Computed values

formula	space group	case	method	result
tetragonal Na2TlPO4(100) surface	I-42m	11.2 Å film	r2SCAN+D3(BJ)	electron affinity (EA) 3.13 eV
YScSe2	R3m	(11-20) surface, 5.7 Å film	HSE06	DOS within ~0.2 eV of EF 0.461 states/eV per atom
monoclinic ordered Ga0.5Al0.5P(001) surface	P21/m	19.3 Å film	r²SCAN	electron affinity (EA) 3.87 eV
monoclinic NbMoAs2	Pc	-	optPBE-vdW	volume 17.3 Å³/atom
rhombohedral Ba2AuCu	R3m	-	PBEsol	computed band gap 0.00 eV
rhombohedral La3ScO	R-3m	O-site S, 1 in 7	HSE06	DOS within ~0.4 eV of EF 0.811 states/eV per atom
rhombohedral Ti2GeN(11-20) surface	R-3m	9.0 Å film	PBEsol	computed band gap 0.00 eV
rhombohedral RuPt2Al4	R-3m	Pt-site Co, 1 in 8	BEEF-vdW	DOS within ~0.4 eV of EF 0.378 states/eV per atom